Computed values

- (0001)-oriented wurtzite Al0.67Sc0.33N between short-circuited titanium-terminated TiC(111) electrodes, idealized single-domain stack with sharp interfaces, film of 8 cation planes with minority cations ordered in zigzag chains, its in-plane lattice imposed on TiC (NaCl prototype): RPBE on r2SCAN+rVV10 geometries (remark: the same calculation in HSE06 missed its lab check; the electrode is strained by up to 7.1%; a band edge is near the Fermi level in r2SCAN+rVV10, so carriers may spill into the film) electron barrier Φ_e at the interface with negative bound polarization charge 0.56 eV, n-type Schottky barrier with polarisation pointing towards the interface 0.16 eV, hole barrier height for polarization directed away from the interface 2.31 eV, hole SBH at the interface on the head side of the polarization vector 2.71 eV